Computed values

Al<sub>2</sub>Mg<sub>2</sub>Te<sub>2</sub>Se<sub>3</sub> (space group P-3m1) by r²SCAN+rVV10 -> ΔE(VB1–VB2) 0.00 eV
cerium magnesium nitride (CeMgN<sub>2</sub>) (space group Pnma) by r²SCAN -> ΔE(VB1–VB2) 0.00 eV
rubidium titanium oxide (Rb<sub>2</sub>TiO<sub>3</sub>) (space group Cmcm) by r²SCAN -> ΔE(VB1–VB2) 0.00 eV
MgPbTeO<sub>6</sub> (space group P-31c) by r²SCAN -> ΔE(VB1–VB2) 0.00 eV